Computed values

formula	symmetry	system	method	remark	result
cubic Ge3N4	I-43d, no. 220	neutral F interstitial defect, supercell size: 28 atoms, chemical potential limit: N-rich	rSCAN	doubtful: it includes the strain energy of another functional's geometry	E_f 0.67 eV
hexagonal Sc2Pb	P63/mmc, no. 194	-	LDA	-	density of states within about 0.2 eV of the Fermi energy 1.654 states/eV per atom
cubic BaPbLaPO6	F-43m, no. 216	-	RPBE	-	mean atomic volume 14.3 Å³ per atom
rhombohedral Hf2CN	R-3m, no. 166	neutral missing Hf atom, 28-atom simulation cell, with respect to the elemental phases	PET-OMat-S (machine-learned potential)	-	E_f 4.75 eV
monoclinic OsCrSb3As	Pm, no. 6	-	r²SCAN	-	density of states within about 0.4 eV of the Fermi energy 0.245 states/eV per atom; spin polarisation of the electronic states near the Fermi level -57.49 %; maximum spin magnetic moment on a single atom 2.285 μB
MgZnO2	P3m1	(11-20) surface, 4.9 Å film	PBEsol	-	ionization potential (IP) 5.74 eV
LuScSbBi	R3m	-	WC	-	mean atomic volume 26.8 Å³ per atom
rhombohedral TiNbRu4Al2	R-3m, no. 166	Zn incorporated on the Al sublattice, sublattice concentration 1/8	PBE	doubtful	density of states within about 0.4 eV of the Fermi energy 0.537 states/eV per atom